First-principles data

| crystal | symmetry | system | method | remark | result |
|---|---|---|---|---|---|
| amorphous form of In₂O₃ | - | In atom (bonded to 6 O; 2.79 Å from the defect) at interstitial H (charge -1; as a hydroxyl; nearest metals In at 2.6 Å, In at 2.7 Å, In at 2.8 Å, In at 2.9 Å and In at 2.9 Å) | LAK on r2SCAN geometries | such values missed their lab check, which had only other elements; a learned potential made the glass; it may ionize in a larger cell; metals trap two of the electrons, and in HSE06 such forms are almost never as stable as charge +1; includes a lasting rearrangement of the glass | quadrupole coupling C_Q of ¹¹⁵In 177 MHz |
| Zn/Zr co-substituted wurtzite AlN with cation-site fractions of 16.7% Zn and 16.7% Zr | - | (0001) thin film under 0% biaxial strain, one quasirandom Al₃₂Zn₈Zr₈N₄₈ supercell | GGA-PBEsol | the same calculation in r2SCAN+rVV10 missed its lab check | electromechanical coupling kt² 13.4 % |
| diamond-cubic Ge | - | Ga_{Ge}, experimental lattice constants, q = -1 | r²SCAN | such values missed their lab check; one k-point can split like atoms by about 0.3 eV | initial-state Ge 2p binding-energy shift from the perfect crystal (mean over 4 atoms 2.4 Å from the defect's centre) -0.56 eV; initial-state Ge 2p binding-energy shift from the perfect crystal (mean over 11 atoms 4.0 Å from the defect's centre) -0.25 eV |
| diamond cubic Si | Fd3̄m | Nᵢ, charge 0, spin 1/2, about Cs symmetry, nucleus: Si with 1 N at 1.73 Å and 3 Si at 2.29 to 2.65 Å, with the most spin | DD-PBE0 on HSE06 geometries | the isotropic part lacks core polarization | isotropic ²⁹Si hyperfine coupling a -140 MHz; axial ²⁹Si hyperfine coupling b (A∥ = a + 2b) -43.9 MHz |